Computed values

## Ta₃B₄ (tantalum boride) (space group Immm, No. 71), Nb-on-Ta substitution (NbTa) (12-fold site), 1 out of 15
HISS results
density of states within about 0.4 eV of the Fermi level: 0.220 states/eV per atom

## double perovskite MgLa₂ZrO₆, (010)-oriented surface, film thickness 5.8 Å
HSE06 results
ionization energy: 5.99 eV

## LaTiNbO₆ (lanthanum titanium niobium oxide) (space group C2, No. 5), F-on-O substitution (FO) (site 2 of 6), 1 out of 24
SOGGA results
net spin moment of the cell: 0.999 μB
largest spin moment on one atom: 0.475 μB

## TiNb2Ge2 (space group P4/mbm), neutral Nb vacancy, 30-atom cell
r²SCAN results
density of states within about 0.4 eV of the Fermi level: 0.445 states/eV per atom

## AcAt₃ (space group P6₃/m, No. 176)
r²SCAN results
mean electron mass: 0.76 m_e

## Ba-Mg-Ag-Ga compound BaMg₂Ag₂Ga₂ (space group R3̄m, No. 166)
HISS results
theoretical band gap: 0.00 eV

## Ti-Pt-Au compound TiPt₅Au₃ (space group Imm2, No. 44)
r²SCAN results
density: 18.73 g/cm³
mean distance to the nearest neighbour: 2.745 Å
lattice constant a: 3.944 Å
lattice constant b: 8.528 Å
lattice constant c: 8.506 Å
mean distance from Pt to its 12 nearest neighbours: 2.827 Å

## Sc6IrAs2 (space group P-62m), (10-10) surface, 19.0 Å film
PBEsol results
surface energy: 1.06 J/m2